Simulation summary

- reaction Ni(tmeda)Cl* → Ni(tmeda)* + Cl* on Si-terminated NiSi2(111), tmeda: tetramethylethylenediamine: rev-vdW-DF2 (remark: this method missed its lab check; the barrier may be far too high, as the path may not begin at the reactant's lowest pose) intrinsic activation energy of the surface step, from the adsorbed reactant 0.52 eV
- the reaction cyclo[C(CC)CCCHCHCH]* → cyclo[C(C)CCCHCHCH]* + C* on Ru(10-15): r2SCAN+rVV10//rev-vdW-DF2 (remark: the same calculation in rev-vdW-DF2 missed its lab check) intrinsic activation energy of the surface step, from the adsorbed reactant 1.51 eV
- elementary step cyclo[C(CH2CH3)CH2CH2CH2CH]* → cyclo[C(CH2CH3)CH2CH2CHCH]* + H* on the Co(0001) surface: rev-vdW-DF2 (remark: this method missed its lab check) intrinsic activation energy of the surface step, from the adsorbed reactant 0.36 eV, ETS − E(gas-phase reactant) -0.76 eV
- MoHOCl2* → MoOCl2* + H* on Mo(110): optB88-vdW//rev-vdW-DF2 (remark: the same calculation in rev-vdW-DF2 missed its lab check; a pose with a barely broken bond is lower; only an estimate, as no saddle converged) intrinsic activation energy of the surface step, from the adsorbed reactant 0.09 eV